First-principles data

Task: estimate the r2SCAN result for rhombohedral InAl$_4$As$_4$P [R3m, #160].
Answer: heat of formation -0.6 eV per atom

Q: What does MACE-MPA-0 (machine-learned potential) give for cubic K$_2$SiH$_6$ [Fm$\bar{3}$m, #225]?
A: The heat of formation is -0.2 eV per atom.

Q: What does SCAN give for rhombohedral Mg$_2$NH [R$\bar{3}$m, #166]?
A: The heat of formation is -0.7 eV per atom.

Task: estimate the r2SCAN result for tetragonal CaPtSiGe$_2$ [I4mm, #107].
Answer: heat of formation -0.6 eV per atom